DFT results

| Formula | Symmetry | Functional | Result |
|---|---|---|---|
| BaCoNpO5 | C2/c | r²SCAN+U | closest Co–O contact distance 1.97 Å; closest Np–O contact distance 2.04 Å; closest Ba–O contact distance 2.61 Å |
| KFeAlH6 | P312 | DFT-r2SCAN | closest Fe–H contact distance 1.58 Å; closest Al–H contact distance 1.79 Å; closest K–H contact distance 2.49 Å |
| CsGeSbTe3 | P21/m | r²SCAN+rVV10 | closest Ge–Te contact distance 2.68 Å; closest Sb–Te contact distance 2.97 Å; closest Cs–Ge contact distance 3.82 Å |
| ScMg2Au6 | C2/c | DFT-r2SCAN | closest Mg–Au contact distance 2.80 Å; closest Sc–Au contact distance 2.85 Å |
| La5PtZn4 | P4/mmm | DFT-r2SCAN | closest La–Pt contact distance 3.16 Å; closest La–Zn contact distance 3.21 Å |
| Ta7Cu10Ga34 | Cmmm | DFT-r2SCAN | closest Cu–Ga contact distance 2.48 Å; closest Ta–Ga contact distance 2.61 Å |
| Cu3MgTe4 | P-43m | DFT-r2SCAN | closest Cu–Te contact distance 2.61 Å; closest Mg–Te contact distance 2.75 Å |
| TiMnB | P-62m | DFT-r2SCAN | closest Mn–B contact distance 2.15 Å; closest Ti–B contact distance 2.40 Å |